Computed values

| compound | case | functional | remark | H_rel (298 K, separated reactants as zero) [kJ/mol] |
|---|---|---|---|---|
| reactant complex of the gas-phase oxidative addition Ir(C2H4)(acac) + H2O → IrH(C2H4)(acac)(OH) | singlet; acac: acetylacetonate | r2SCAN-D4//ωB97X-D3(BJ) | not checked against measurements | -113.7 |
| pre-reactive complex of the abstraction RhCl(CO)2 + SiCl3 → Rh(CO)2 + SiCl4 in the gas phase | doublet | r2SCAN-D4//ωB97X-D3(BJ) | not checked against measurements | -168.6 |
| product complex of the gas-phase ligand exchange ZnCl2 + Zn(C2H5)2 → Zn(C2H5)Cl + Zn(C2H5)Cl | singlet | PBE0-D3(BJ)//ωB97X-D3(BJ) | not checked against measurements | -118.7 |
| product-side complex on the gas-phase ligand-exchange pathway from Al(CH3)2Cl + AlI3 to Al(CH3)ClI + Al(CH3)I2 | singlet | PBE0-D3(BJ)//ωB97X-D3(BJ) | not checked against measurements | -132.4 |